DFT results

crystal & theory & composition dependence of the stacking fault energy ∂γ_SFE/∂c [mJ/m² per at.%] & solute-free stacking fault energy [mJ/m²] & solute misfit volume [Å³] \\
\hline
Zr solute in Cu & r2SCAN & -1.70 & 51.1 & 11.8 \\